First-principles data

formula	symmetry	functional	bulk modulus [GPa]
WOs5B2	P-6m2	r²SCAN	385